When a Cr-on-Zr substitution in monoclinic ZrO2 (charge 0, spin 1, about C1 symmetry, nucleus: Cr with 6 O at 1.79 to 2.33 Å, part of the defect and with the most spin) is calculated with r²SCAN on HSE06 geometries (remark: not checked against measurements), the C_Q(⁵³Cr) is 17.2 MHz.